Computed values

Calculations on ZrTe5 (Cmcm) with r2SCAN+D4 yield a volume of 34 Å³ per atom.
With r²SCAN, we obtain for MoW2Sc (F-43m) a volume of 17 Å³ per atom.
With r²SCAN, we obtain for Ru3Ge (P63/mmc) a volume of 14 Å³ per atom.
Calculations on Zn2Cu2Os5H (P-3m1) with r²SCAN yield a volume of 13 Å³ per atom.